Calculated properties

| formula | system | theory | remark | shortest distance from the molecule's O to an inhibitor's H [Å] | height of the precursor's Mo above the undisturbed layer's top heavy atom [Å] | net Bader charge of the adsorbed molecule [e] |
|---|---|---|---|---|---|---|
| bare tungsten(110) | Mo(CO)6 adsorbed on a full inhibitor layer of octylphosphonic acid (bound by OctPO3H2 → PC8H18O3* + ½ H2; 5.4 per nm²), less one molecule per cell,, surface cell area 1.48 nm² | r²SCAN+rVV10 | the reference layer relaxed to a lower form | 2.44 | 1.6 | -0.17 |